Task: estimate the RPBE result for substitutional Ta (Fe site) at the 1/2⟨111⟩ dislocation of screw character in iron [#229] (dislocation with b = 1/2⟨111⟩ lying along ⟨111⟩, defect–image distance 7.4 Å along the line).
Answer: distance from Ta to its nearest atom (in the bulk) 2.52 Å and Löwdin charge of Ta (in the bulk) -0.20 e

Q: What does RPBE give for Ta on Ni's site at the 1/2⟨110⟩ edge dislocation in Ni [Fm-3m] (Burgers vector 1/2⟨110⟩, line along ⟨112⟩, glide plane (111), one defect per 8.7 Å of line)?
A: The distance from Ta to its nearest atom (at the core) is 2.49 Å, the Löwdin charge of Ta (at the core) is -0.11 e, the Hirshfeld moment of Ta (at the core) is 0.20 μB, the distance of its best site from the core's centre is 2.9 Å and the excess Voronoi volume of its best site in the clean core is 6.3 %.